First-principles data

Crystal & Space group & Case & Theory & Remark & Magnetic moment [μ_B/atom] \\
\hline
CoNaF4 & Cmmm & -1% (001) biaxial strain & DFT-PBE & - & 0.67 \\
wolframite nickel(II) tungstate & - & under uniaxial strain of +2.4% in the [100] direction & BLYP & - & 0.33 \\
K3CuFeO4 & Cmcm & - & DFT-r2SCAN & - & 0.45 \\
VSnS4 & P2/m & +1.6% uniaxial strain along [001] & DFT-r2SCAN & - & 0.16 \\
Al6CoIr5 & Cmmm & under uniaxial strain of -1% in the [100] direction & DFT-PBE & - & 0.05 \\
RuV3Zr2 & P63/mmc & - & DFT-PBE & - & 0.00 \\
PdCoNi6 & R-3m & at 5 GPa & DFT-PBEsol & - & 0.67 \\
Mn2SrP2 & P-3m1 & - & DFT-r2SCAN & - & 1.02 \\
WNiSrBaO6 & F-43m & under uniaxial strain of +1.6% in the [001] direction & PBEsol+U & - & 0.20 \\
SnVTe4 & P3m1 & ferromagnetic configuration & optB88-vdW & - & 0.25 \\
Al8Mn4La & I4/mmm & - & DFT-PBE & - & 0.67 \\
Mn2PI & R-3m & on the lattice of Mn2PBr & DFT-PBE & - & 1.23 \\
Eu2GaAl3 & R-3m & - & DFT-r2SCAN & - & 2.35 \\
RuLaCa2O6 & R-3 & - & DFT-PBEsol & - & 0.30 \\
Mn2ZrSnO6 & R3 & - & DFT-HSE06 & - & 0.00 \\
MnHfSr2O6 & P4/mmm & - & PW91 & not the ground state & 0.30 \\
Mn3Ba2As2O2 & I-4m2 & under uniaxial strain of -3% in the [110] direction & DFT-HSE06 & - & 0.54 \\
Zr2Ni2ZnGe & Amm2 & - & DFT-PBEsol & - & 0.00 \\
ZnMnTe2 & P-4m2 & - & DFT-PBE & not the ground state & 1.24 \\
Zr2FeB2 & P4/mbm & +3.6% shear strain between [001] and [100] & DFT-PBE & - & 0.06 \\
Li3Cr2O5 & Cm & - & PBE+U & - & 0.50 \\
Fe2CoPt3Ni2 & Pmm2 & +2.25% shear strain between [001] and [010] & DFT-PBE & - & 1.30 \\
Ni3Sc & Pm-3m & - & DFT-PBEsol & - & 0.13 \\
CuNi & Pmmn & -0.75% (001) biaxial strain & DFT-PBE & - & 0.14 \\